DFT results

According to ωB97M-V/SMD//B3LYP-D4, Si–Si bond scission by aqueous HF2⁻ in SiH(GeH3)2-SiH3 (SiGe cluster model) (3 additional explicit water molecules, 1 M etchant, associative mechanism, second alternative to the lowest pathway found) (remark: this method missed its lab check) has an overall free-energy barrier ΔG‡ (25 °C, largest climb from the reactants or any earlier minimum) of 121.1 kJ/mol.
According to ωB97M-V/SMD//B3LYP-D4, the aqueous cleavage of the B-N bond of B(OH)2-NHBH2 (a cluster model of boron nitride) by HF with H3O⁺ (associative route in 1 M pre-associated etchant with 3 extra explicit solvent waters, an alternative to the lowest-lying route located) (remark: this method missed its lab check) has an overall free-energy barrier ΔG‡ (25 °C, largest climb from the reactants or any earlier minimum) of 61.1 kJ/mol.
According to ωB97M-V/SMD//B3LYP-D4, the Si(NH2)3-NHSi(NH2)3 + H3O⁺ acid hydrolysis reaction in water (Si–N cleavage, silicon nitride cluster model) (plus 3 explicit H2O, etchant conc. 1 M, proceeding associatively on a path other than the lowest found) (remark: this method missed its lab check; ωB97M-V's Si-N barriers are far below those from measured etch rates) has an overall free-energy barrier ΔG‡ (25 °C, largest climb from the reactants or any earlier minimum) of 66.0 kJ/mol.
According to r²SCAN-D4/SMD//B3LYP-D4, the aqueous cleavage of the Y-O bond of YF2(H2O)-OY(OH)2(H2O) (a cluster model of Y2O3) by H2O2 (keeping its O-O bond) (3 further explicit waters, etchant at 1 mol/L, an alternative to the lowest path found, a path on which the metal first binds the new group) (remark: this method missed its lab check; the metal has fewer neighbors than in many solids, so may react far more easily than its film; the metal may hold too few waters; ωB97M-V's barriers on metals are below measured ones; forms with a further bridge, which can be much lower, were left out) has an overall free-energy barrier ΔG‡ (25 °C, largest climb from the reactants or any earlier minimum) of 34.1 kJ/mol.
According to ωB97M-V/C-PCM//B3LYP-D4, H3O⁺-assisted Si–O cleavage by aqueous HF in Si(OH)3-OGe(OH)3 (a cluster model of oxidized SiGe) (associative route in 1 M pre-associated etchant with 3 extra explicit solvent waters, an alternative to the lowest-lying route located) (remark: this method missed its lab check) has an overall free-energy barrier ΔG‡ (25 °C, largest climb from the reactants or any earlier minimum) of 77.7 kJ/mol.
At the ωB97M-V/SMD//B3LYP-D4 level, aqueous-phase scission of the silicon–germanium bond in Si(SiH3)2(OH)-GeH3 (a molecular model for SiGe) by the F⁻ ion (plus 3 explicit H2O, etchant conc. 1 M, proceeding associatively) (remark: this method missed its lab check; rough, as its top isn't a saddle; a lower path may exist; ωB97M-V's barriers for Ge and SiGe are far above those from measured etch rates) shows an overall free-energy barrier ΔG‡ (25 °C, largest climb from the reactants or any earlier minimum) of 54.9 kJ/mol, a log10 of the reaction rate per bond in 1/s from the Eyring equation at 25 °C with 1 M etchant of 3.2 and a decimal logarithm of the second-order Eyring rate coefficient per bond in dm³ mol⁻¹ s⁻¹ at 25 °C and infinite dilution of 3.2.
At the PBE0-D3(BJ)/SMD//B3LYP-D4 level, acid hydrolysis of the Si–Cl bond in SiCl3-Cl by aqueous H3O⁺ (plus 3 explicit H2O, etchant conc. 1 M, proceeding associatively) (remark: this method missed its lab check; probably too high, as the hydronium must stay beside the bond) shows an overall free-energy barrier ΔG‡ (25 °C, largest climb from the reactants or any earlier minimum) of 82.6 kJ/mol and a log10 of the reaction rate per bond in 1/s from the Eyring equation at 25 °C with 1 M etchant of -1.7.
According to LC-ωPBE-D3(BJ)/SMD//B3LYP-D4, Si–O bond cleavage in Si(OSiH3)2F-OSiH3 (SiO2 cluster model) by HO2⁻ in aqueous solution with the anion's O–O bond left intact (plus 3 explicit H2O, etchant conc. 1 M, proceeding associatively) (remark: this method missed its lab check) has an effective activation Gibbs energy at 25 °C (maximum rise above the lowest preceding minimum, reactants and off-path minima included) of 70.0 kJ/mol and a log10 of the reaction rate per bond in 1/s from the Eyring equation at 25 °C with 1 M etchant of 0.5.
According to PBE0-D3(BJ)/SMD//B3LYP-D4, the wet-etch step in which H3PO4 in water breaks the Al-O bond of the Al2O3 cluster model AlF2(H2O)-OAl(OH)2(H2O) (3 extra explicit H2O, [etchant] = 1 M, incoming ligand coordinates to the metal first) (remark: this method missed its lab check; the metal has fewer neighbors than in many solids, so may react far more easily than its film; the metal may hold too few waters; ωB97M-V's barriers on metals are below measured ones; forms with a further bridge, which can be much lower, were left out) has an overall free-energy barrier ΔG‡ (25 °C, largest climb from the reactants or any earlier minimum) of 30.5 kJ/mol and a log10 of the reaction rate per bond in 1/s from the Eyring equation at 25 °C with 1 M etchant of 7.4.
At the ωB97M-V/SMD//B3LYP-D4 level, Si-C bond breaking by HF in the water-solvated Si(OH)3-CH3 cluster model of a low-permittivity organosilicate (plus 3 explicit H2O, etchant conc. 1 M, proceeding associatively on a path other than the lowest found) (remark: this method missed its lab check) shows an overall free-energy barrier ΔG‡ (25 °C, largest climb from the reactants or any earlier minimum) of 171.2 kJ/mol.
At the LC-ωPBE-D3(BJ)/SMD//B3LYP-D4 level, the aqueous oxidation of the Si-Si bond of SiH-Si at a corner of a ten-atom cage cut from silicon and capped with H, as on a (111) face (a cluster model of silicon) by peracetic acid (oxidation by a one-step mechanism, 1 mol dm⁻³ etchant, 3 explicit water molecules added) (remark: this method missed its lab check) shows an overall free-energy barrier ΔG‡ (25 °C, largest climb from the reactants or any earlier minimum) of 142.5 kJ/mol and a log10 of the reaction rate per bond in 1/s from the Eyring equation at 25 °C with 1 M etchant of -12.2.
At the ωB97M-V/SMD//B3LYP-D4 level, the aqueous cleavage of the Si-N bond of Si(NH2)2F-NH2 (a cluster model of silicon nitride) by water (helped by H3PO4) (3 further explicit waters, etchant at 1 mol/L, an alternative to the lowest path found, associative path) (remark: this method missed its lab check; ωB97M-V's Si-N barriers are far below those from measured etch rates) shows an overall free-energy barrier ΔG‡ (25 °C, largest climb from the reactants or any earlier minimum) of 104.0 kJ/mol.
At the ωB97M-V/SMD//B3LYP-D4 level, aqueous-phase scission of the hafnium–oxygen bond in Hf(OH)3-OHf(OH)3 (a molecular model for HfO2) by the F⁻ ion (no further explicit waters, etchant at 1 mol/L, a path on which the metal first binds the new group) (remark: this method missed its lab check; the metal has fewer neighbors than in many solids, so may react far more easily than its film; the metal may hold too few waters; with so few waters the separated reactants lie too high, so the etchant seems too reactive; ωB97M-V's barriers on metals are below measured ones; forms with a further bridge, which can be much lower, were left out) shows an overall free-energy barrier ΔG‡ (25 °C, largest climb from the reactants or any earlier minimum) of 113.6 kJ/mol and a log10 of the reaction rate per bond in 1/s from the Eyring equation at 25 °C with 1 M etchant of -7.1.
According to LC-ωPBE-D3(BJ)/SMD//B3LYP-D4, the aqueous cleavage of the Si-O bond of Si(CH2NH2)(OH)2-OSiH3 (a cluster model of a low-k film or a silane's monolayer) by OH⁻ (plus 3 explicit H2O, etchant conc. 1 M, proceeding associatively) (remark: this method missed its lab check) has an overall free-energy barrier ΔG‡ (25 °C, largest climb from the reactants or any earlier minimum) of 63.7 kJ/mol and a log10 of the reaction rate per bond in 1/s from the Eyring equation at 25 °C with 1 M etchant of 1.6.
According to r²SCAN-D4/SMD//B3LYP-D4, the cleavage of the Si–Ge bond by aqueous OH⁻ in the SiF3-GeH3 cluster model of SiGe (plus 3 explicit H2O, etchant conc. 1 M, proceeding associatively) (remark: this method missed its lab check; ωB97M-V's barriers for Ge and SiGe are far above those from measured etch rates) has an overall free-energy barrier ΔG‡ (25 °C, largest climb from the reactants or any earlier minimum) of 46.8 kJ/mol and a log10 of the reaction rate per bond in 1/s from the Eyring equation at 25 °C with 1 M etchant of 4.6.
At the r²SCAN-D4/SMD//B3LYP-D4 level, the Si(SiH3)(SnH3)(OH)-SiH3/H2O etch reaction (SiGeSn cluster model, Si-Si bond breaking, aqueous) (3 additional explicit water molecules, pure water, direct pathway without an adduct) (remark: this method missed its lab check) shows an overall free-energy barrier ΔG‡ (25 °C, largest climb from the reactants or any earlier minimum) of 113.5 kJ/mol and a common logarithm of the transition-state theory (TST) rate per bond per second in pure water at 25 °C of -7.1.
According to r²SCAN-D4/SMD//B3LYP-D4, the aqueous cleavage of the Si-O bond of Si(OH)2F-OSiH3 (a cluster model of SiO2) by water (helped by HF) (3 further explicit waters, etchant at 1 mol/L, associative path) (remark: this method missed its lab check) has an overall free-energy barrier ΔG‡ (25 °C, largest climb from the reactants or any earlier minimum) of 58.1 kJ/mol and a log10 of the reaction rate per bond in 1/s from the Eyring equation at 25 °C with 1 M etchant of 2.6.
According to ωB97M-V/SMD//B3LYP-D4, Ge-Ge scission by H2O(l) (Ge model cluster: Ge(GeH3)F2-GeH3) (3 additional explicit water molecules, pure water, direct pathway without an adduct) (remark: this method missed its lab check; ωB97M-V's barriers for Ge and SiGe are far above those from measured etch rates) has an overall free-energy barrier ΔG‡ (25 °C, largest climb from the reactants or any earlier minimum) of 143.7 kJ/mol and a common logarithm of the transition-state theory (TST) rate per bond per second in pure water at 25 °C of -12.4.
According to ωB97M-V/C-PCM//B3LYP-D4, H3PO4-assisted hydrolysis of the Si–O bond in the SiO2 cluster model Si(OSiH3)2Cl-OSiH3 in aqueous solution (plus 3 explicit H2O, etchant conc. 1 M, proceeding associatively on a path other than the lowest found) (remark: this method missed its lab check; a structure keeps a stray imaginary mode) has an overall free-energy barrier ΔG‡ (25 °C, largest climb from the reactants or any earlier minimum) of 82.3 kJ/mol.
According to ωB97M-V/C-PCM//B3LYP-D4, Ge–H bond cleavage in Ge(OH)3-H by H2O in aqueous solution (alt. to lowest path found, direct mechanism with no adduct intermediate, pure H₂O, 3 additional explicit H₂O) (remark: this method missed its lab check; ωB97M-V's barriers for Ge and SiGe are far above those from measured etch rates) has an overall free-energy barrier ΔG‡ (25 °C, largest climb from the reactants or any earlier minimum) of 147.0 kJ/mol.
According to DLPNO-CCSD(T)/CBS//B3LYP-D4 plus ωB97M-V/SMD solvation, the aqueous cleavage of the Al-O bond of Al(OH)2(H2O)-OSi(OH)3 (a cluster model of a silicate of Al) by acid hydrolysis with H3O⁺ (3 more waters included explicitly, 1 mol dm⁻³ etchant, proceeds by hydrolysis) (remark: this method missed its lab check; the metal has fewer neighbors than in many solids, so may react far more easily than its film; the metal may hold too few waters; ωB97M-V's barriers on metals are below measured ones; forms with a further bridge, which can be much lower, were left out) has an overall free-energy barrier ΔG‡ (25 °C, largest climb from the reactants or any earlier minimum) of 41.5 kJ/mol and a log10 of the reaction rate per bond in 1/s from the Eyring equation at 25 °C with 1 M etchant of 5.5.
At the PBE0-D3(BJ)/SMD//B3LYP-D4 level, the aqueous cleavage of the Si-O bond of Si(OH)3-OAl(OH)2(H2O) (a cluster model of a silicate of Al) by HF with H3O⁺ (3 further explicit waters, etchant at 1 mol/L, its parts already together, an alternative to the lowest path found, associative path) (remark: this method missed its lab check; the metal has fewer neighbors than in many solids, so may react far more easily than its film; the metal may hold too few waters; forms with a further bridge, which can be much lower, were left out) shows an overall free-energy barrier ΔG‡ (25 °C, largest climb from the reactants or any earlier minimum) of 55.4 kJ/mol.
At the r²SCAN-D4/SMD//B3LYP-D4 level, the aqueous cleavage of the Si-O bond of Si(OSiH3)2(OH)-OSiH3 (a cluster model of SiO2) by water (helped by F⁻) (3 further explicit waters, etchant at 1 mol/L, associative path) (remark: this method missed its lab check) shows an overall free-energy barrier ΔG‡ (25 °C, largest climb from the reactants or any earlier minimum) of 60.4 kJ/mol and a log10 of the reaction rate per bond in 1/s from the Eyring equation at 25 °C with 1 M etchant of 2.2.
According to r²SCAN-D4/SMD//B3LYP-D4, the aqueous cleavage of the Si-Si bond of SiH-Si at a corner of a ten-atom cage cut from silicon and capped with H, as on a (111) face (a cluster model of silicon) by water (3 further explicit waters, in pure water, associative path) (remark: this method missed its lab check) has an overall free-energy barrier ΔG‡ (25 °C, largest climb from the reactants or any earlier minimum) of 127.1 kJ/mol and a common logarithm of the transition-state theory (TST) rate per bond per second in pure water at 25 °C of -9.5.
At the r²SCAN-D4/SMD//B3LYP-D4 level, the aqueous cleavage of the Ge-Ge bond of GeH2(GeH3)-GeH3 (a cluster model of germanium) by two HF (3 further explicit waters, etchant at 1 mol/L, its parts already together, direct path with no adduct) (remark: this method missed its lab check; ωB97M-V's barriers for Ge and SiGe are far above those from measured etch rates) shows an overall free-energy barrier ΔG‡ (25 °C, largest climb from the reactants or any earlier minimum) of 158.9 kJ/mol and a common logarithm of the transition-state theory (TST) rate per bond per second with 1 molar pre-associated etchant at 25 °C of -15.0.
According to r²SCAN-D4/SMD//B3LYP-D4, the SiF3-NHSi(OH)3 + HF reaction in water (Si–N bond breaking, silicon nitride cluster model) (plus 3 explicit H2O, etchant conc. 1 M, proceeding associatively) (remark: this method missed its lab check; ωB97M-V's Si-N barriers are far below those from measured etch rates) has an overall free-energy barrier ΔG‡ (25 °C, largest climb from the reactants or any earlier minimum) of 29.2 kJ/mol and a log10 of the reaction rate per bond in 1/s from the Eyring equation at 25 °C with 1 M etchant of 7.7.
According to LC-ωPBE-D3(BJ)/SMD//B3LYP-D4, the aqueous cleavage of the Si-N bond of Si(NH2)F2-N(SiH3)2 (a cluster model of silicon nitride) by H3PO4 (3 further explicit waters, etchant at 1 mol/L, associative path) (remark: this method missed its lab check; ωB97M-V's Si-N barriers are far below those from measured etch rates) has an overall free-energy barrier ΔG‡ (25 °C, largest climb from the reactants or any earlier minimum) of 35.5 kJ/mol and a log10 of the reaction rate per bond in 1/s from the Eyring equation at 25 °C with 1 M etchant of 6.6.
At the PBE0-D3(BJ)/SMD//B3LYP-D4 level, the aqueous cleavage of the Si-O bond of Si(OH)F2-OSiH3 (a cluster model of SiO2) by water (helped by ethylenediamine) (3 further explicit waters, etchant at 1 mol/L, an alternative to the lowest path found, associative path) (remark: this method missed its lab check) shows an overall free-energy barrier ΔG‡ (25 °C, largest climb from the reactants or any earlier minimum) of 45.8 kJ/mol.
According to ωB97M-V/C-PCM//B3LYP-D4, the aqueous cleavage of the Si-Cl bond of Si(OSiH3)3-Cl (a cluster model of SiO2 with leftover Cl) by HF (3 further explicit waters, etchant at 1 mol/L, direct path with no adduct) (remark: this method missed its lab check) has an overall free-energy barrier ΔG‡ (25 °C, largest climb from the reactants or any earlier minimum) of 63.0 kJ/mol and a log10 of the reaction rate per bond in 1/s from the Eyring equation at 25 °C with 1 M etchant of 1.8.
At the ωB97M-V/C-PCM//B3LYP-D4 level, splitting of SiF3–CH3 (a cluster mimicking low-k organosilica) at the Si–C bond by OH⁻ under aqueous conditions (plus 6 explicit H2O, etchant conc. 1 M, proceeding associatively on a path other than the lowest found) (remark: this method missed its lab check) shows an overall free-energy barrier ΔG‡ (25 °C, largest climb from the reactants or any earlier minimum) of 143.3 kJ/mol.
At the ωB97M-V/SMD//B3LYP-D4 level, the aqueous cleavage of the Si-H bond of SiH3-H by F⁻ (3 further explicit waters, etchant at 1 mol/L, associative path) (remark: this method missed its lab check) shows an overall free-energy barrier ΔG‡ (25 °C, largest climb from the reactants or any earlier minimum) of 108.2 kJ/mol, a log10 of the reaction rate per bond in 1/s from the Eyring equation at 25 °C with 1 M etchant of -6.2 and a decimal logarithm of the second-order Eyring rate coefficient per bond in dm³ mol⁻¹ s⁻¹ at 25 °C and infinite dilution of -6.2.
At the ωB97M-V/SMD//B3LYP-D4 level, the aqueous-phase HCl attack that cleaves the Hf–O bond of the Hf-silicate model cluster HfF3-OSi(OH)3 (3 additional explicit water molecules, 1 M pre-associated etchant, alternative to the lowest pathway found, incoming group binds to the metal first) (remark: this method missed its lab check; the metal has fewer neighbors than in many solids, so may react far more easily than its film; the metal may hold too few waters; ωB97M-V's barriers on metals are below measured ones; forms with a further bridge, which can be much lower, were left out) shows an overall free-energy barrier ΔG‡ (25 °C, largest climb from the reactants or any earlier minimum) of 39.8 kJ/mol.